DFT results

| Compound | Space group | Theory | Result |
|---|---|---|---|
| Li₂Hg₂S₃ | Fmm2, #42 | DFT (r2SCAN) | incompressibility 10 GPa |
| CuVF₈ | P2₁, #4 | r²SCAN+U | E_form -2.3 eV/atom |
| BeHfN₂ | P3m1, #156 | DFT-PBE | E_form -1.2 eV/atom |
| RbAg | Pm-3m | r²SCAN+rVV10 | magnetization M 0.0 Bohr magnetons per atom |
| MgMn₆P₄ | P-6m2, #187 | DFT-PBE | density 5.87 g/cm³; E_hull (compound itself excluded from the hull) -4 meV atom⁻¹; cohesive energy Ec 4.09 eV/atom; DOS at EF 0.68 per eV per atom |
| MgInAlTe₄ | I-4, #82 | HSEsol | volume per atom 33 Å3/atom |
| NaYPb | F-43m | r²SCANh | computed bandgap 1.3 eV |
| Rb₂ZnPdF₆ | I4/m, #87 | DFT (r2SCAN) | density 4.81 g/cm³; E_hull (compound itself excluded from the hull) 43 meV atom⁻¹; cohesive energy Ec 3.67 eV/atom |
| Al₂ReO₃(CN)₃ | R3, #146 | DFT-PBEsol | density 4.26 g/cm³; DOS at EF 0.34 per eV per atom |
| NiFeF₆ | P4/m, #83 | r²SCAN linear response | magnon bandwidth from linear-response theory 152 meV; Weiss constant θ from linear-response Jij -532 K; magnon velocity from linear response 33.3 km s⁻¹ |
| TlCuMn₂Te₃ | Amm2, #38 | r²SCAN+rVV10 | degree of spin polarisation of a current flowing in the best direction 0.0 %; maximum altermagnetic spin splitting 0.00 eV; mean altermagnetic band splitting 0.000 eV; stabilization energy of the best altermagnetic state over the best non-altermagnetic state -21.4 meV per magnetic atom |
| cerium hexaboride | Pm-3m, #221 | DFT-PBEsol | Hubbard-I promotion energy of an f electron into empty conduction states 3.1 eV |
| Ca2Ni5B4 | C2/m | DFT (r2SCAN) | volume per atom 12 Å3/atom |
| CsAu₂Sb | I4₁/amd, #141 | hybrid DFT (HSE06) | computed bandgap 1.5 eV |
| K2ThF6 | P-62m | r²SCAN0 | magnetization M 0.0 Bohr magnetons per atom |
| lithium magnesium orthosilicate | P2/m, #10 | DFT (r2SCAN) | magnetization M 0.0 Bohr magnetons per atom |
| strontium chromite | Pm-3m, #221 | r²SCAN+U | E_form -2.6 eV/atom |
| BaOsNbO₆ | P312, #149 | r²SCAN+rVV10 | maximum on-site magnetic moment 1.39 μ_B; saturation magnetization 0.00 T; magnetic energy difference ΔE = E_other − EFM (lowest-energy other order) -9 meV per magnetic atom |
| Tl₂CuNiFeS₄ | P4₂22, #93 | HSE06+D3 | computed smallest direct band-gap energy Eg,dir 1.48 eV; density 5.99 g/cm³ |
| silver aluminum ditelluride | P4₁2₁2, #92 | DFT (r2SCAN) | density 5.03 g/cm³; E_hull (compound itself excluded from the hull) 61 meV atom⁻¹; cohesive energy Ec 3.13 eV/atom |
| K₂PdH₄ | I4/mmm, #139 | r²SCANh | magnetization M 0.0 Bohr magnetons per atom |
| calcium dichloride | Pnma, #62 | DFT-PBE | magnetization M 0.0 Bohr magnetons per atom |
| ordered K₀.₂Na₀.₈F | I4/mmm, #139 | r²SCAN+U | magnetization M 0.0 Bohr magnetons per atom |
| Ca₂Co₂GeC | Immm, #71 | DFT (r2SCAN) | E_form -0.3 eV/atom |